formula & symmetry & case & method & remark & conduction-band effective mass [m₀] \\
\hline
ordered Ga0.75Al0.25As & Cm, No. 8 & +4.5% uniaxial strain along [001], other dimensions held & PBE & doubtful: the gap is so narrow that the bands may be inverted & 0.03 \\
AsBrZn2 & P2, No. 3 & -1.6% biaxial strain in the (001) plane & PBE+D3(BJ) & doubtful: the gap is so narrow that the bands may be inverted & 0.39 \\
FeO3Y & R3c, No. 161 & - & PBE & doubtful & 8.52 \\
HfN2OZr & Cm, No. 8 & +1.5% biaxial strain in the (010) plane & r²SCAN & doubtful & 1.86 \\
ordered GeS0.5Se0.5 & P21/m, No. 11 & - & TASK & - & 0.27 \\
ScSi2TaO8 & I-4m2 & - & optB86b-vdW & - & 1.82 \\
CdTe3Zn2 & P63mc, No. 186 & - & r²SCAN & - & 0.11 \\
Al3AsP2 & P3m1, No. 156 & - & r²SCAN & - & 0.32 \\
AlGaInN3 & P3m1, No. 156 & - & r²SCAN & - & 0.18 \\
CdGa4O8Zn & F-43m, No. 216 & - & PBE & - & 0.20 \\
Al3O6Y & R3, No. 146 & - & PBE & - & 0.41 \\
O5SiZn3 & P4/nmm, No. 129 & - & PBEsol+D3(BJ) & - & 0.27 \\
Al2GeO7Si & Cm, No. 8 & - & optB88-vdW & - & 0.46 \\
F6LiMg2Na & Amm2, No. 38 & at 2.5 GPa & MS2 & - & 0.57 \\
vacancy-ordered double perovskite Br6Cs2Pd & - & - & WC & - & 0.53 \\
MgTa2O6 & P42/mnm & at 12 GPa & GLLB-SC & - & 2.13 \\